InSbSTe2 (P1), neutral Te vacancy (site 2 of 4), 30-atom cell, from the pure elements
functional: PET-OMat-S+D3(BJ) (machine-learned potential)
E_form: 0.99 eV

Ni3InSnS2 (nickel indium tin sulfide) (R-3m), neutral Sn-on-In antisite (SnIn), 28-atom cell, from the pure elements
functional: HSE06 hybrid DFT
remark: doubtful: it includes the strain energy of another functional's geometry
E_form: 0.38 eV

SrNi2Si2 (strontium nickel silicide) (I4/mmm), neutral Sr vacancy defect (VSr), 25-atom cell, from the pure elements
functional: HSE06 hybrid DFT
remark: doubtful: it includes the strain energy of another functional's geometry
E_form: 3.54 eV

ordered CsMg0.5Cd0.5P (P-4m2), neutral F interstitial (F_i), 24-atom cell, from the pure elements
functional: DFT-LDA
remark: doubtful: it includes the strain energy of another functional's geometry
E_form: -3.86 eV

Cs2ZrO3 (Cmcm), neutral O vacancy (6-fold site), 36-atom cell, from the pure elements
functional: r2SCAN meta-GGA
remark: doubtful: it includes the strain energy of another functional's geometry
E_form: 6.58 eV

Si7C5 (Pm), neutral Li interstitial, 24-atom cell, C-rich
functional: HSE06 hybrid DFT
remark: doubtful: it includes the strain energy of another functional's geometry
E_form: 0.37 eV

Al5GaAs3Sb3 (Pm), neutral Sb vacancy defect (VSb) (site 3 of 3), 24-atom cell, from the pure elements
functional: r2SCAN meta-GGA
E_form: 3.72 eV

ordered In0.125Ga0.5Al0.375N (Cm), neutral Al-on-Ga antisite (AlGa) (site 4 of 4), 32-atom cell, from the pure elements
functional: DFT-LDA
remark: doubtful: it includes the strain energy of another functional's geometry
E_form: -1.89 eV

PdSnTe4 (palladium tin telluride) (P2/m), neutral Te vacancy defect (VTe) (6-fold site), 24-atom cell, from the pure elements
functional: r2SCAN meta-GGA
E_form: 0.90 eV

ThIr2Ge2 (thorium iridium germanide) (P4/nmm), neutral Th vacancy defect (VTh), 40-atom cell, from the pure elements
functional: vdW-DF2
remark: doubtful: it includes the strain energy of another functional's geometry
E_form: 2.72 eV

Sr2Cu4AlGe3 (P-4m2), neutral Cu vacancy (site 2 of 3), 30-atom cell, from the pure elements
functional: HSE06 hybrid DFT
remark: doubtful: it includes the strain energy of another functional's geometry
E_form: 1.24 eV

intermetallic Y2Ir3CoGa4 (P-4m2), neutral Ir vacancy defect (VIr) (4-fold site), 30-atom cell, from the pure elements
functional: r2SCAN+SOC
E_form: 1.34 eV